BaMgS2 [Pmmn, orthorhombic], absolute temperature 300 K / r²SCAN+rVV10 / median free path (heat carriers) 24 nm / median speed (heat carriers) 2.5 km/s / median lifetime (heat carriers) 9.4 ps
silicon pyrophosphate [P6_3/m, hexagonal], conduction-band electrons / r²SCAN+SOC / Seebeck coefficient at 600 K (doping 1e+18 per cm³) -500 μV/K / Seebeck coefficient at 600 K (doping 1e+19 per cm³) -304 μV/K / Seebeck coefficient at 600 K (doping 1e+20 per cm³) -129 μV/K
NbRuP [Pnma, orthorhombic], p-type transport / HSE06+SOC / Seebeck coefficient at 900 K (doping 1e+18 per cm³) -4 μV/K / Seebeck coefficient at 900 K (doping 1e+19 per cm³) -4 μV/K / Seebeck coefficient at 900 K (doping 1e+20 per cm³) -4 μV/K / Seebeck coefficient at 900 K (doping 1e+21 per cm³) 4 μV/K
InCrSbO6 [P4_2nm, tetragonal], absolute temperature 300 K / r²SCAN+U / median free path (heat carriers) 47 nm / median speed (heat carriers) 3.5 km/s / median lifetime (heat carriers) 12 ps
alumina [C2/m, monoclinic] / DFT-r2SCAN / rms displacement at 298 K (Al, a) 0.056 Å / rms displacement at 298 K (Al, b) 0.055 Å / rms displacement at 298 K (Al, c) 0.058 Å / rms displacement at 298 K (O, a) 0.061 Å / rms displacement at 298 K (O, b) 0.061 Å / rms displacement at 298 K (O, c) 0.062 Å
Ti4SiN3 [P6_3/mmc, hexagonal], absolute temperature 300 K / DFT-r2SCAN / cubic forces at classical thermal displacements percent of harmonic 14 / four phonon percent of heat carrying phonons scattering 4 / tunnelling percent of conductivity 2
AgBi2O3F [P2_1/m, monoclinic] / r²SCAN+rVV10 and r²SCAN / mean longitudinal polar phonon 40 meV
AgNiPd2O6 [C2/m, monoclinic] / r²SCAN+U / mean on site force constant (Ag) 59 N/m / mean on site force constant (Ni) 360 N/m / mean on site force constant (Pd) 591 N/m / mean on site force constant (O) 211 N/m